Simulation summary

r2SCAN+rVV10 gives the W/o-Hf₀.₅Zr₀.₅O₂/W stack in short circuit ((001)-oriented Pca2_1 film, (110)-oriented metal) (8 cation planes thick, ordered alloy, bcc W strained to fit the film, abrupt single-domain model, polarization counted from cubic fluorite, with 1/2 O removed and 1/2 N added for each outermost cation at its top interface, polarized toward the top interface, at the interface that the polarization points away from) (remark: not checked against measurements) an areal density of contacts from the film's Hf to the electrode's W of 15.1 per nm², a shortest length of contacts from the film's Hf to the electrode's W of 2.93 Å and a mean length of contacts from the film's Hf to the electrode's W of 3.51 Å.